| formula | system | functional | remark | result |
|---|---|---|---|---|
| reaction Cu(P(CH3)3)(acac)* → Cu(P(CH3)3)* + acac* on Al/Cu-terminated η2-CuAl(001) (axes b < c < a) | acac: acetylacetonate | harmonic transition-state theory on rev-vdW-DF2 | this method missed its lab check on barriers | log10 of the rate constant of the forward reaction in s⁻¹ at 200 °C 9.2; log10 of the rate constant of the forward reaction in s⁻¹ at 300 °C 9.8; log10 of the rate constant of the forward reaction in s⁻¹ at 400 °C 10.2; log10 of the backward rate constant in site⁻¹ s⁻¹ at 300 °C and unit coverages 4.4; log10 of the reactive sticking coefficient at 300 °C 0.0 |
| SiHCl3* dissociation to SiHCl2* + Cl* over Si-precovered, Si-terminated NbSi2(10-12) (13.7 adatoms/nm²) | 1.53 nm² surface supercell | harmonic transition-state theory on r2SCAN+rVV10//rev-vdW-DF2 | the same calculation in rev-vdW-DF2 missed its lab check on clean surfaces' barriers; the layer has a lower arrangement that the search missed | log10 of the rate constant of the forward reaction in s⁻¹ at 200 °C 3.5; log10 of the rate constant of the forward reaction in s⁻¹ at 300 °C 5.1; log10 of the rate constant of the forward reaction in s⁻¹ at 400 °C 6.1; log10 of the reactive sticking coefficient at 300 °C -7.0 |
| dissociation of adsorbed cyclo[CH(SiI3)CHCHCHCH] into adsorbed cyclo[CH(SiI2)CHCHCHCH] and adsorbed I on the Si/Ti-terminated C54-TiSi2(131) slab (axis convention a < b < c) | - | harmonic transition-state theory on r2SCAN+rVV10//rev-vdW-DF2 | the same calculation in rev-vdW-DF2 missed its lab check on barriers; close to its periodic image, so may depend on the cell's size; it probably has a faster way to split | log10 of the rate constant of the forward reaction in s⁻¹ at 200 °C 11.8; log10 of the rate constant of the forward reaction in s⁻¹ at 300 °C 11.8; log10 of the rate constant of the forward reaction in s⁻¹ at 400 °C 11.9; log10 of the backward rate constant in site⁻¹ s⁻¹ at 300 °C and unit coverages -8.5; log10 of the reactive sticking coefficient at 300 °C 0.0 |
| the reaction Ru(C6H6)* + O* → Ru* + cyclo[CH(O)CHCHCHCHCH]* on Ru(10-11) | - | harmonic transition-state theory on r2SCAN+rVV10//rev-vdW-DF2 | the same calculation in rev-vdW-DF2 missed its lab check on barriers; an adsorbate's ring lies on the surface, and has nearly left its metal; the saddle is only one stage's, and another may be higher; DFT didn't follow the whole path | 200 °C forward rate constant per site at unit coverages, log10(k/s⁻¹) -13.1; 300 °C forward rate constant per site at unit coverages, log10(k/s⁻¹) -8.4; 400 °C forward rate constant per site at unit coverages, log10(k/s⁻¹) -5.2 |